Within DFT-r2SCAN, EuScB2O6 (space group R-3, #148) is found to have an effective valence band density of states (300 K) of 6.7e+19 per cm³, an energy separation to the next valence band of the same spin of 0.23 eV and an energy distance to the opposite-spin VBM of 0.47 eV. sarcopside-type Co3(PO4)2 (space group P21/c) was studied in r²SCAN+U, where its effective valence band density of states (300 K) equals 4e+20 per cm³, its energy separation to the next valence band of the same spin equals 0.00 eV and its energy distance to the opposite-spin VBM equals 0.07 eV. Within DFT-r2SCAN, PuNp2Na3S6 (space group C2/m, #12) is found to have an effective valence band density of states (300 K) of 7.1e+19 per cm³, an energy separation to the next valence band of the same spin of 0.12 eV and an energy distance to the opposite-spin VBM of 2.19 eV. MoTl3F7 (space group Cm, #8) was studied in r²SCAN+U, where its effective valence band density of states (300 K) equals 6.5e+19 per cm³, its energy separation to the next valence band of the same spin equals 0.12 eV and its energy distance to the opposite-spin VBM equals 1.23 eV. Na2CuSiS4 (space group I-4) was studied in DFT-r2SCAN, where its effective valence band density of states (300 K) equals 1.7e+20 per cm³, its energy separation to the next valence band of the same spin equals 0.00 eV and its energy distance to the opposite-spin VBM equals 0.06 eV. Within r²SCAN+rVV10, AgSnH2F8 (space group P-1) is found to have an effective valence band density of states (300 K) of 1.5e+21 per cm³ and an energy separation to the next valence band of the same spin of 0.18 eV. NiH2P2O6·6H2O (space group P2_1/c, #14) was studied in r²SCAN+U+rVV10, where its effective valence band density of states (300 K) equals 9.9e+20 per cm³, its energy separation to the next valence band of the same spin equals 0.00 eV and its energy distance to the opposite-spin VBM equals 0.20 eV. Within r²SCAN+U, VHfSrO5 (space group C2/c, #15) is found to have an effective valence band density of states (300 K) of 1.2e+20 per cm³, an energy separation to the next valence band of the same spin of 0.19 eV and an energy distance to the opposite-spin VBM of 2.28 eV.